Simulation summary

According to r2SCAN+rVV10, Rb2HfSe3 (space group C2/c) has a calculated bandgap of 1.9 eV. According to hybrid DFT (HSE06), CaSiF6 (space group Fm-3m) has a calculated bandgap of 9.7 eV. According to hybrid DFT (HSE06), BiBr2Cl (space group C2/m) has a calculated bandgap of 3.6 eV. According to hybrid DFT (HSE06), MgGa2Te4 (space group P-42m) has a calculated bandgap of 1.5 eV. According to hybrid DFT (HSE06), rocksalt germanium selenide (space group Fm-3m) has a calculated bandgap of 0.1 eV. Measurements on GeSe (Pnma) find a band gap of 1.08 eV (indirect). At the HSE06+D3 level, In3SeCl7 (space group P3m1) shows a calculated bandgap of 3.7 eV. At the DFT-PBEsol level, tantalum monohydride (TaH) (space group P4/nmm) shows a calculated bandgap of 0.0 eV. At the HSE06 with spin-orbit coupling level, thallium tantalum selenide (Tl3TaSe4) (space group I-43m) shows a calculated bandgap of 2.4 eV.